Calculations on V2TeO6 (C2/c) with r2SCAN+rVV10 yield a largest atomic magnetic moment of 0.74 μB, a J_s of 0.22 T and a ferromagnetic stabilization energy relative to the lowest competing magnetic order of 1.9 meV per magnetic atom.